DFT results

The (0001) facet of hexagonal sodium bismuthide [P63/mmc, hexagonal] (film thickness 9.6 Å) was studied in SevenNet-l3i5 (machine-learned potential), where its E_surf equals 0.20 J m⁻².
Within revPBE, the (11-20) surface of RhCo [P-6m2] (5.3 Å film) (remark: doubtful: it includes the strain energy of another functional's geometry) is found to have an E_surf of 2.35 J m⁻².
Within PBE, the (110) surface of RuFe [Pm-3m] (8.4 Å film) is found to have an E_surf of 2.31 J m⁻².
Within PBEsol, the (11-20) surface of In4NAs3 [R3m] (10.2 Å film) (remark: doubtful: it includes the strain energy of another functional's geometry) is found to have an E_surf of 0.36 J m⁻².
The (0001) facet of V-Mn compound V2Mn [P-3m1, trigonal] (film thickness 13.0 Å) was studied in PBE (remark: doubtful), where its E_surf equals 2.80 J m⁻².
Within PBE, the (010) surface of Cd4SeTe3 [Cm] (9.2 Å film) is found to have an E_surf of 0.17 J m⁻².
The (001) facet of AgTcO4 (silver pertechnetate) [I41/a, tetragonal] (film thickness 8.3 Å) was studied in LDA, where its E_surf equals 0.38 J m⁻².
The (110) facet of rock-salt barium sulfide [Fm-3m, cubic] (film thickness 4.4 Å) was studied in SevenNet-l3i5 (machine-learned potential), where its E_surf equals 0.44 J m⁻².
The (110) facet of ordered PbSe0.2Te0.8 [I4/mmm, tetragonal] (film thickness 12.8 Å) was studied in PBEsol, where its E_surf equals 0.16 J m⁻².
The (010) facet of Pt3Ge (platinum germanide) [C2/m, monoclinic] (film thickness 7.8 Å) was studied in MACE-MPA-0 (machine-learned potential), where its E_surf equals 1.60 J m⁻².
Within SevenNet-l3i5+D3(BJ) (machine-learned potential), the (10-10) facet of InGaS3 (indium gallium sulfide) [R32, rhombohedral] (film thickness 5.5 Å) is found to have an E_surf of 0.30 J m⁻².
The (100) facet of monoclinic tungsten diphosphide (film thickness 11.1 Å) was studied in PET-OMAD-S (machine-learned potential), where its E_surf equals 1.70 J m⁻².